LuGaB2O6 [R-3] (-1.5% biaxial strain in the (0001) plane) was studied in HSE06+BSE (remark: doubtful), where its binding energy of the lowest direct exciton equals 1.718 eV, its energy of the lowest bright exciton equals 5.618 eV and its refractive index at 589 nm with excitons equals 1.912.

Within DFT-r2SCAN, Ag7Ga2 [P-3m1] is found to have a volume of 17.1 Å³ per atom.

Within N12, NdNiBi [F-43m] is found to have a volume of 23.8 Å³ per atom.

K2CaPbI6 [Fm-3m] was studied in DFT-HSE06, where its volume equals 49.0 Å³ per atom.

BaPdRhGe2 [C2] was studied in MACE-MPA-0 (machine-learned potential), where its shear modulus (Hill average) equals 24.92 GPa, its Young's modulus (Hill average) equals 65.67 GPa, its highest zone-centre vibration of the computed cell equals 224.4 cm⁻¹, its Poisson's ratio (Hill average) equals 0.318, its longitudinal speed of sound in a polycrystal equals 3.582 km/s and its transverse speed of sound in a polycrystal equals 1.851 km/s.

Ga2Al2Se3S [P3m1] (at 3 GPa) was studied in GLLB-SC, where its calculated band gap equals 1.50 eV.

Within DFT-PBEsol, Fe5PdNi6 [Immm] is found to have a net moment of 1.45 μB per atom.

Within MACE-MPA-0 (machine-learned potential), Lu2HfN2S2 [I4/mmm] is found to have a lowest optical phonon at the zone centre (negative if imaginary) of -150.0 cm⁻¹.